Calculated properties

formula & space group & case & functional & remark & calculated gap between filled and empty levels [eV] \\
\hline
PdSe$_2$ & P2$_1$/c, No. 14 & - & rVV10 & - & 0.000 \\
CdSnCl6 & R-3 & neutral Sn interstitial, 32-atom cell & vdW-DF & - & 1.006 \\
ordered In$_{0.5}$Ga$_{0.5}$P$_{0.25}$Sb$_{0.75}$ & Amm2, No. 38 & - & PBEsol & - & 0.000 \\
double perovskite Ba$_2$YOsO$_6$ & - & Hf substitutional on Y, 1 in 4 & mBEEF & not the ground state & 0.000 \\
alpha-TeVO4 & P21/c & In substituting for V, 1 in 8 & r2SCAN+D3(BJ)-ATM & - & 0.962 \\
Ru$_3$Sn$_7$ & Im$\bar{3}$m, No. 229 & In substitutional on Sn (4-fold site), 3.57% In & HSE06 & - & 0.000 \\
Sc$_2$IrBiO$_8$ & Cmmm, No. 65 & neutral F interstitial, 24-atom cell & r²SCAN & not the ground state & 0.000 \\
ordered Sn$_{0.125}$Ge$_{0.875}$Se$_{0.375}$Te$_{0.625}$ & Pm, No. 6 & P substitutional on Te (site 2 of 5), 1 in 10 & HSE06 & - & 0.000 \\